First-principles data

[MS2] Nb₂WMo₄ (R3m): density of electronic states g(E) within roughly 0.2 eV on either side of the Fermi level = 0.470 states/eV per atom
[HISS] Ti₂Ru₃Al (P4/mmm): density of electronic states g(E) within roughly 0.2 eV on either side of the Fermi level = 0.306 states/eV per atom
[vdW-DF2] Y2Ni2Si (Immm): density of electronic states g(E) within roughly 0.2 eV on either side of the Fermi level = 0.715 states/eV per atom
[rVV10] Ti₂TaGe (Fm3̄m), at the lattice parameters of Ti₂TaSn: density of electronic states g(E) within roughly 0.2 eV on either side of the Fermi level = 0.854 states/eV per atom, ⟨vF⟩ = 3.010 10⁵ m/s
[AM05] LaLu2Zn (P4mm), on the lattice of LaSc2Zn: density of electronic states g(E) within roughly 0.2 eV on either side of the Fermi level = 0.996 states/eV per atom, ⟨vF⟩ = 3.160 10⁵ m/s
[DFT-r2SCAN] InAgSeTe (R3̄m): density of electronic states g(E) within roughly 0.2 eV on either side of the Fermi level = 0.142 states/eV per atom
[DFT-r2SCAN] Fe₂AlGe (Fm3̄m): density of electronic states g(E) within roughly 0.2 eV on either side of the Fermi level = 0.705 states/eV per atom, ⟨vF⟩ = 3.430 10⁵ m/s, degree of spin polarisation around EF = -47.16 %, maximum atom-resolved spin moment = 0.193 μB
[HISS] TiWNbC₃ (P3m1): density of electronic states g(E) within roughly 0.2 eV on either side of the Fermi level = 0.254 states/eV per atom, polycrystalline shear modulus in the Voigt-Reuss-Hill approximation = 245.8 GPa, Hill Young's modulus EH = 598.7 GPa, c11 = 677.6 GPa, c12 = 177.6 GPa, c13 = 209.2 GPa
[DFT-PBEsol] BeZnSnPbBi₄ (I4̄): density of electronic states g(E) within roughly 0.2 eV on either side of the Fermi level = 0.187 states/eV per atom
[DFT-PBEsol] ZrHfAlC (P3̄m1): density of electronic states g(E) within roughly 0.2 eV on either side of the Fermi level = 0.320 states/eV per atom, polycrystalline shear modulus in the Voigt-Reuss-Hill approximation = 104.0 GPa, Hill Young's modulus EH = 249.1 GPa, c11 = 288.6 GPa, c12 = 67.93 GPa, c13 = 69.02 GPa
[DFT-HSE06] dhcp Pd (P63/mmc), -1.6% uniaxial strain along [11-20]: density of electronic states g(E) within roughly 0.2 eV on either side of the Fermi level = 1.146 states/eV per atom, ⟨vF⟩ = 3.492 10⁵ m/s, strain energy per atom = -13.90 meV per atom, uniaxial stress (tension positive) = 2.911 GPa
[MS2] SrCuIn₂Ge (I4mm), at the lattice parameters of SrAuIn₂Ge: density of electronic states g(E) within roughly 0.2 eV on either side of the Fermi level = 0.244 states/eV per atom
[DFT-PBEsol] ScMo2B4 (Immm): density of electronic states g(E) within roughly 0.2 eV on either side of the Fermi level = 0.241 states/eV per atom, polycrystalline shear modulus in the Voigt-Reuss-Hill approximation = 225.9 GPa, Hill Young's modulus EH = 533.5 GPa, Voigt-Reuss-Hill Poisson ratio ν_VRH = 0.180, speed of sound (longitudinal, polycrystalline) = 9.254 km/s, speed of sound (shear waves, polycrystal) = 5.778 km/s
[r2SCAN+SOC] Ta₂MoGa (P4/mmm): density of electronic states g(E) within roughly 0.2 eV on either side of the Fermi level = 0.570 states/eV per atom
[DFT-PBEsol] YRuRhAs₂ (I4̄m2): density of electronic states g(E) within roughly 0.2 eV on either side of the Fermi level = 0.453 states/eV per atom, polycrystalline shear modulus in the Voigt-Reuss-Hill approximation = 58.58 GPa, Hill Young's modulus EH = 155.4 GPa, c11 = 247.7 GPa, c12 = 108.8 GPa, c13 = 106.2 GPa
[DFT (LDA)] Y₃AsS₂ (P3̄m1): density of electronic states g(E) within roughly 0.2 eV on either side of the Fermi level = 0.360 states/eV per atom
[AM05] Zr₃V₃SiAs₂ (P6̄2m), at the lattice parameters of Zr₃Ti₃SiAs₂: density of electronic states g(E) within roughly 0.2 eV on either side of the Fermi level = 0.798 states/eV per atom, degree of spin polarisation around EF = 50.58 %, maximum atom-resolved spin moment = 0.995 μB
[DFT (LDA)] VCu2Al (Fm-3m): density of electronic states g(E) within roughly 0.2 eV on either side of the Fermi level = 0.987 states/eV per atom, ⟨vF⟩ = 2.075 10⁵ m/s, degree of spin polarisation around EF = 65.28 %, maximum atom-resolved spin moment = 1.070 μB
[DFT-PBEsol] Zr₂VN₃ (Immm): density of electronic states g(E) within roughly 0.2 eV on either side of the Fermi level = 0.494 states/eV per atom, degree of spin polarisation around EF = 24.84 %, polycrystalline shear modulus in the Voigt-Reuss-Hill approximation = 144.9 GPa, Hill Young's modulus EH = 365.4 GPa, maximum atom-resolved spin moment = 1.069 μB, Voigt-Reuss-Hill Poisson ratio ν_VRH = 0.261
[DFT-PBEsol] MgYLu2O (P4/mmm): density of electronic states g(E) within roughly 0.2 eV on either side of the Fermi level = 0.569 states/eV per atom, polycrystalline shear modulus in the Voigt-Reuss-Hill approximation = 53.85 GPa, Hill Young's modulus EH = 131.6 GPa, c11 = 138.8 GPa, c12 = 56.48 GPa, c13 = 42.47 GPa
[LDA (VWN)] ordered W₀.₅Mo₀.₅Pt (I4/mmm): density of electronic states g(E) within roughly 0.2 eV on either side of the Fermi level = 0.778 states/eV per atom, ⟨vF⟩ = 3.918 10⁵ m/s
[DFT-r2SCAN] Y₂IrPdC (P4/mmm): density of electronic states g(E) within roughly 0.2 eV on either side of the Fermi level = 0.389 states/eV per atom, Drude ħω_p (rms average over x, y and z) = 4.771 eV, bare in-plane plasma frequency ωp,ab = 3.627 eV, ωp ∥ c = 6.479 eV, direction-averaged resistivity scaling figure of merit (ρ0λ) = 14.80 10⁻¹⁶ Ω m², in-plane ρ0 × λ (⊥ c) = 23.67 10⁻¹⁶ Ω m²
[DFT-r2SCAN] half-Heusler LiInGe (F4̄3m): density of electronic states g(E) within roughly 0.2 eV on either side of the Fermi level = 0.008 states/eV per atom
[DFT-PBEsol] Mo₃In (Cmmm), at the lattice parameters of Nb₃In: density of electronic states g(E) within roughly 0.2 eV on either side of the Fermi level = 0.749 states/eV per atom, ⟨vF⟩ = 4.525 10⁵ m/s, Drude ħω_p (rms average over x, y and z) = 5.360 eV, direction-averaged resistivity scaling figure of merit (ρ0λ) = 9.184 10⁻¹⁶ Ω m²
[DFT (LDA)] ordered Hf₀.₅Zr₁.₅Ag (P4mm): density of electronic states g(E) within roughly 0.2 eV on either side of the Fermi level = 0.640 states/eV per atom
[BEEF-vdW] NiAs-type SnCu (P6₃/mmc): density of electronic states g(E) within roughly 0.2 eV on either side of the Fermi level = 0.341 states/eV per atom, ⟨vF⟩ = 11.01 10⁵ m/s
[HISS] NbRh3 (Pm-3m), -1% biaxial strain in the (111) plane: density of electronic states g(E) within roughly 0.2 eV on either side of the Fermi level = 0.312 states/eV per atom, ⟨vF⟩ = 7.510 10⁵ m/s, strain energy per atom = 6.071 meV per atom, mean in-plane normal stress in the tension-positive convention = -7.111 GPa
[DFT (LDA)] LaIrCoO6 (P312): density of electronic states g(E) within roughly 0.2 eV on either side of the Fermi level = 0.697 states/eV per atom, degree of spin polarisation around EF = 3.00 %, maximum atom-resolved spin moment = 0.841 μB
[DFT-r2SCAN] Ni5ZnAl2 (Cmmm): density of electronic states g(E) within roughly 0.2 eV on either side of the Fermi level = 0.309 states/eV per atom
[PBEsol+SOC] MnCo2Ga3 (P4/mmm), -3.6% biaxial strain in the (110) plane: density of electronic states g(E) within roughly 0.2 eV on either side of the Fermi level = 0.445 states/eV per atom, maximum atom-resolved spin moment = 2.353 μB, maximum magnitude of the site-projected orbital moment = 0.015 μB
[DFT-HSE06] CSi₇ (R3m): density of electronic states g(E) within roughly 0.2 eV on either side of the Fermi level = 0.017 states/eV per atom
[DFT-HSE06] TiAgAu (I4mm), at the lattice parameters of TiPtAu: density of electronic states g(E) within roughly 0.2 eV on either side of the Fermi level = 0.293 states/eV per atom, degree of spin polarisation around EF = 32.90 %, maximum atom-resolved spin moment = 0.606 μB